When a vacancy of Y next to interstitial H in cubic Y2O3 [Ia-3] (charge -1, spin 1/2, on the Y site with 6 O at a mean 2.28 Å, about C1 symmetry, nucleus: Y with 6 O at 2.12 to 2.39 Å, 2.39 Å from the atom with the most spin) is calculated with PBEsol on HSE06 geometries (remark: this charge is never the stable one; the isotropic part lacks core polarization), the isotropic hyperfine constant a of yttrium-89 is 4.52 MHz and the Y-89 axial HFCC b (A∥ = a_iso + 2b) is 0.15 MHz.